Computed values

When Ta(NMe2)5 adsorbed on α-quartz SiO2(0001) with 9.7 geminal silanols per nm² (not dissociated, surface concentration 0.70E14 cm-2) is calculated with RPBE-D3//r²SCAN+rVV10 (remark: the same calculation in r2SCAN+rVV10 missed its lab check), the adsorption energy, defined as E(adsorbate/surface) − E(surface) − E(free adsorbate) is -0.66 eV.